First-principles data

## theta-Al$_{2}$O$_{3}$ (C2/m)
DD-RSH-CAM results
calculated widest DOS gap near the Fermi level E$_{F}$: 8.876 eV
calculated occupied-unoccupied gap: 8.876 eV
experimental value: band gap = 7.4 eV (θ)